Computed values

We ran DFT-r2SCAN on triclinic Cs3Al3OSe4S (P-1, #2) and found that its formation energy per atom is -1.63 eV/atom. When cubic Ti3Ni20P6 (Fm-3m, #225) is calculated with DFT-r2SCAN, the calculated E_gap is 0.00 eV. We ran a fit to the RPA's screening (on r2SCAN's bands) on K2TaSbO6 (R3) and found that its inverse screening length is 1.35 Å⁻¹. We ran DFT-r2SCAN on marcasite LiO2 (Pnnm) and found that its max. atomic moment is 0.27 μB, its magnetization is 0.00 T and its lowest energy among non-FM spin configurations, referenced to FM is -19 meV per magnetic atom. We ran rev-vdW-DF2 on trigonal HfMoTe2SeS (P-3m1, #164) (remark: metallic, and in good metals electrons carry most of the heat) and found that its Debye-averaged speed of sound is 1.84 km s⁻¹, its longitudinal sound velocity along the fastest direction is 4.13 km s⁻¹, its minimum acoustic velocity v_min over all propagation directions is 1.26 km s⁻¹, its Z_ac (polycrystalline) is 22.4 MRayl and its minimum lattice thermal conductivity at 300 K (Cahill model) is 0.43 W m⁻¹ K⁻¹. When trigonal Co2NiSi6 (P-3m1, #164) is calculated with DFT-r2SCAN, the calculated density is 5.05 g/cm³, the energy relative to the most stable decomposition products is -4 meV per atom, the cohesive energy is 5.10 eV/atom and the D(E_F) is 0.22 per eV per atom. When Sr2CaH6 (P-3m1) is calculated with HSE06+D3, the formation energy per atom is -0.64 eV/atom. When orthorhombic BaBi3O4SeI (Pmn2_1, #31) is calculated with Meep, on r2SCAN with the gap of HSE06, the wire grid polariser extinction ratio (ER) at 248 nm is 40.0 dB and the wire grid polariser transmission at 248 nm is 43 %. We ran DFT-r2SCAN on CaThSe2 (R-3m) and found that its formation energy per atom is -1.94 eV/atom. When FeCo3B4 (Pmn21) is calculated with DFT-r2SCAN, the formation energy per atom is -0.24 eV/atom. When tetragonal LaMgZnNbN4 (I-4, #82) is calculated with r2SCAN with independent particles and HSE06's gap, the Abbe value is 15.7, the polarization-dependent absorption edge shift is 0.24 eV, the high-frequency dielectric constant ε_∞ in the independent-particle approximation is 6.64, the theoretical maximum solar cell efficiency for a film 500 nm thick is 0.6 % and the α at λ = 589 nm is 0.00 per μm. We ran DFT-r2SCAN on monoclinic Ni3PdSi4 (Pm, #6) and found that its shear modulus is 81 GPa and its Young's modulus is 210 GPa.